At the r2SCAN+rVV10 level, the Mössbauer hyperfine parameters of 193Ir in trigonal Mn2IrTe6 (P-31m) shows a quadrupole splitting (QS) at the Ir site of 0.57 mm/s, an EFG tensor eigenvalue Vzz for Ir of 3.69 ×10²¹ V/m² and a η of the EFG at Ir of 0.00.
At the HSE06 + SOC level, CaPtGe2 (Immm) shows an intrinsic c-axis thermopower at 300 K of -9 μV/K.
According to HSE06 + SOC, holes in Na2S2O8 (P-1) (remark: The holes are so heavy that they may hop rather than move in bands, which the calculation assumes) has a highest power factor normalised by the relaxation time at 300 K of 8.1 ×10¹⁰ W/(m K² s), a highest power factor normalised by the relaxation time at 600 K of 8.7 ×10¹⁰ W/(m K² s) and a highest power factor normalised by the relaxation time at 900 K of 8.2 ×10¹⁰ W/(m K² s).
At the r2SCAN+rVV10 with HSE06 band edges level, the rhombohedral Bi2Te2Se(0001)/orthorhombic CuSbS2(100) interface (remark: this method missed its lab check) shows a valence band discontinuity ΔEv (positive if higher in the film) of -0.29 eV and a conduction band discontinuity ΔEc (positive if higher in the film) of -1.64 eV.
According to r²SCAN, monoclinic VNi2Pd6 (C2/m) has a mean spins by Hirshfeld partitioning (V) of 1.45 μB.
According to r²SCAN, monoclinic YHfRh (C2/m) has an EFG tensor eigenvalue Vzz for Y of 2.32 ×10²¹ V/m², a η of the EFG at Y of 0.51, an EFG tensor eigenvalue Vzz for Hf of 5.04 ×10²¹ V/m², a η of the EFG at Hf of 0.87, a magnitude of e²qQ/h at the Hf site of 411 MHz and a highest NQR transition frequency for Hf of 80.9 MHz.
According to r2SCAN + SOC, trigonal arsenic(III) selenide (As2Se3) (P-3m1) (remark: The undoped crystal's own electrons and holes change the coefficient by 10 μV/K or more up to 10¹⁸ per cm³ at 600 K and up to 10¹⁹ at 900 K, and the second set's often at heavier doping and lower temperature too. Those values, of which some even have their sign reversed, hang on the gap, and on giving electrons and holes the same relaxation time. r2SCAN usually makes a gap too narrow. HSE06 gives these bands a gap of 0.83 eV) has a carrier concentration n = p in the undoped material at 300 K of 1.2e+14 per cm³.
According to HSE06 + SOC, positive charge carriers (holes) in triclinic CaBi2F12 (P-1) (remark: The holes are so heavy that they may hop rather than move in bands, which the calculation assumes) has a highest power factor normalised by the relaxation time at 300 K of 6.2 ×10¹⁰ W/(m K² s), a highest power factor normalised by the relaxation time at 600 K of 6.5 ×10¹⁰ W/(m K² s) and a highest power factor normalised by the relaxation time at 900 K of 6.0 ×10¹⁰ W/(m K² s).
At the r2SCAN+rVV10 shifted to the HSE06 gap level, triclinic HfSe4Br2Cl4 (P-1) shows an absorption coefficient at 589 nm from direct transitions of 22 per μm.
According to r2SCAN+rVV10, orthorhombic AuSnSe (Pnma) has an EFG tensor eigenvalue Vzz for Au of 15.4 ×10²¹ V/m², a η of the EFG at Au of 0.24, a magnitude of e²qQ/h at the Au site of 204 MHz and a highest NQR transition frequency for Au of 103 MHz.
At the r2SCAN + SOC level, orthorhombic FeCu (Cmme) shows a Fe orbital moment for magnetization along the b axis of 0.047 μ_B and a Fe orbital magnetic moment (spin quantization axis along a) of 0.047 μ_B.
At the r²SCAN level, C14 VBe2 (remark: The state that began with all its spins parallel has moments of quite other sizes, and lies 0.43 meV per spin above this order in r2SCAN, which is far less than in the model. So its spins don't follow the model, and none of these values can be relied on) shows a paramagnetic Curie temperature θp of 3.7 K.
At the r²SCAN level, tetragonal PdV4S8 (I-4m2) shows a η of the EFG at V of 0.88.
At the r²SCAN level, triclinic SrWN3 (P1) shows a √⟨u²⟩ per Cartesian component for Sr at 0 K of 0.040 Å, a √⟨u²⟩ per Cartesian component for W at 0 K of 0.027 Å and a √⟨u²⟩ per Cartesian component for N at 0 K of 0.056 Å.
At the r2SCAN+rVV10 with HSE06 band edges level, an In2Se3-tet/Bi2Te3 heterobilayer (remark: this method failed a lab check: barrier for holes) shows a valence band discontinuity ΔEv (positive if higher in the bottom layer) of -0.074 eV.
At the r2SCAN+rVV10 level, monoclinic Ba4Mn2S4I5 (C2) shows a net spin moment of 0.07 μ_B/atom.
At the r²SCAN level, monoclinic Ag8AuZn2 (C2/m) shows an EFG tensor eigenvalue Vzz for Au of -7.21 ×10²¹ V/m², a η of the EFG at Au of 0.26, a magnitude of e²qQ/h at the Au site of 95.4 MHz and a highest NQR transition frequency for Au of 48.2 MHz.
According to HSE06 + SOC, CB electrons in alpha-zinc diphosphide (P4_32_12) has a highest power factor normalised by the relaxation time at 300 K of 6.6 ×10¹⁰ W/(m K² s), a highest power factor normalised by the relaxation time at 600 K of 15 ×10¹⁰ W/(m K² s) and a highest power factor normalised by the relaxation time at 900 K of 28 ×10¹⁰ W/(m K² s).
According to r2SCAN + SOC, orthorhombic Cu2MnSe4 (Imma) has an orbital magnetic moment of manganese with spins along c of 0.025 μ_B.
According to r2SCAN + SOC, VNi2Pd (I4/mmm) has an orbital magnetic moment of vanadium with spins along c of 0.004 μ_B.
At the r2SCAN + SOC level, monoclinic Sc2Co2Ge (C2/c) shows a m_orb(Sc) for M ∥ [1 0 −0.38] of -0.003 μ_B and a m_orb(Co) for M ∥ [1 0 −0.38] of 0.048 μ_B.
At the r2SCAN with HSE06 band edges level, Si(V) in orthorhombic Ca2VO4Cl (Pbcm) (growth conditions giving the lowest defect formation energy) (remark: further charges may be stable) shows a defect formation energy at mid-gap of 0.08 eV.
At the r2SCAN + SOC level, trigonal Sn2Sb2Te4S (P-3m1) (remark: The undoped crystal's own electrons and holes change the coefficient by 10 μV/K or more up to 10¹⁸ per cm³ at 300 K, up to 10¹⁹ at 600 K and up to 10²⁰ at 900 K, and the second set's often at heavier doping and lower temperature too. Those values hang on the gap, and on giving electrons and holes the same relaxation time. r2SCAN usually makes a gap too narrow. HSE06 gives these bands a gap of 0.11 eV) shows a thermopower S (undoped, a direction, 300 K) of -6 μV/K, a thermopower S (undoped, a direction, 600 K) of 29 μV/K, a thermopower S (undoped, a direction, 900 K) of 30 μV/K and an intrinsic c-axis thermopower at 900 K of 128 μV/K.
At the r2SCAN+rVV10 with HSE06 band edges level, single-layer PbI2 contacted by NiAl(110) (remark: this method failed a lab check: a barrier's change between two contacts, against spectra) shows an n-type Schottky barrier height of 0.331 eV.
According to HSE06 + SOC, holes in LuBiO4 (C2/c) has a Seebeck coefficient at 600 K and a carrier concentration of 1e+18 cm⁻³ of 777 μV/K, a Seebeck coefficient at 600 K and a carrier concentration of 1e+19 cm⁻³ of 579 μV/K, a Seebeck coefficient at 600 K and a carrier concentration of 1e+20 cm⁻³ of 382 μV/K and a Seebeck coefficient at 600 K and a carrier concentration of 1e+21 cm⁻³ of 200 μV/K.
At the r2SCAN + SOC level, holes in Sr2CuZn2P3 (P63/mmc) (remark: The undoped crystal's own electrons and holes change the coefficient by 10 μV/K or more up to 10¹⁹ per cm³ at 600 K and up to 10²⁰ at 900 K, and the second set's often at heavier doping and lower temperature too. Those values hang on the gap, and on giving electrons and holes the same relaxation time. r2SCAN usually makes a gap too narrow. HSE06 gives these bands a gap of 0.81 eV) shows a highest power factor normalised by the relaxation time at 300 K of 8.2 ×10¹⁰ W/(m K² s), a highest power factor normalised by the relaxation time at 600 K of 19 ×10¹⁰ W/(m K² s) and a highest power factor normalised by the relaxation time at 900 K of 27 ×10¹⁰ W/(m K² s).
According to r2SCAN shifted to the HSE06 gap, monoclinic AgMgCr2O8 (C2/m) has a refractive index n (λ = 589 nm) of 1.84.
According to r2SCAN+rVV10 with HSE06 band edges, Tb(Rb) in monoclinic RbTi2Br9 (P2/c) (remark: further charges may be stable; 4f levels left out) has a trap level Et − Ev (+/0) of 1.77 eV and a trap depth Ec − Et (+/0) of 0.92 eV.
According to r²SCAN, monoclinic La2Ir2Zn3 (C2/m) has a magnitude of e²qQ/h at the Ir site of 721 MHz and a highest NQR transition frequency for Ir of 386 MHz.
At the r2SCAN + SOC level, rhombohedral YZr2Fe9 (R-3m) shows a MAE density of -0.73 MJ/m³ and a magnetocrystalline anisotropy (MCA) of -0.089 meV per magnetic atom.
At the r²SCAN level, tetragonal V3Al (P4/mmm) (remark: The state that began with all its spins parallel has lost its moments, and lies 95 meV per spin above this order in r2SCAN, which is far less than parallel spins do in the model. So its spins don't follow the model, and none of these values can be relied on) shows a TN of 1610 K, a TMF of 1990 K, a paramagnetic Curie temperature θp of -451 K, an energy span of the magnon dispersion of 1090 meV, a maximum magnon velocity v_max of 230 km/s and a minimum spin-wave velocity of 190 km/s.
According to r2SCAN + SOC, cubic TiFeCoSn (F-43m) has an orbital magnetic moment of iron with spins along c of 0.034 μ_B and a Fe orbital magnetic moment (spin quantization axis along a) of 0.039 μ_B.